First-principles data

reaction HF* + O* → OH* + F* on Cu(111) by rev-vdW-DF2 => TS F···H distance (bond cleavage) 1.16 angstrom, H-O bond length in the transition state (forming bond) 1.22 angstrom, magnitude of the imaginary vibrational wavenumber at the saddle point, slab kept rigid 492 cm-1, net QTAIM charge on the adsorbate in the transition state -1.15 e, ZPE(TS) − ZPE(reactant state) -0.05 eV
HF* → F* + H* on Ir(211) by rev-vdW-DF2 => TS F···H distance (bond cleavage) 1.25 angstrom, magnitude of the imaginary vibrational wavenumber at the saddle point, slab kept rigid 1001 cm-1, net QTAIM charge on the adsorbate in the transition state -0.26 e, ZPE(TS) − ZPE(reactant state) -0.14 eV